Computed values

interstitial silicon near the interface of SiO₂ on Si₃N₄, 2.3 Å past interface 1 into the amorphous Si₃N₄, for q = +2 bound to 2 N, for q = -2 bound to 1 N + 3 Si | HSE06 (remark: one site in one model; the glass itself may hold the carrier; its rebonding leaves an atom further out short of a bond; not converged with the cell's size; this method missed its lab check) | optical (vertical) transition level ε_opt(+2→+1) with respect to the valence band maximum of amorphous Si₃N₄: 2.11 eV | relaxation energy after the vertical transition from charge +2 to +1: 1.26 eV | optical (vertical) transition level ε_opt(+1→+2) with respect to the valence band maximum of amorphous Si₃N₄: -0.43 eV | relaxation energy after the vertical transition from charge +1 to +2: 1.28 eV | configuration-coordinate difference ΔQ between the +2 and +1 charge states: 3.0 amu^½ Å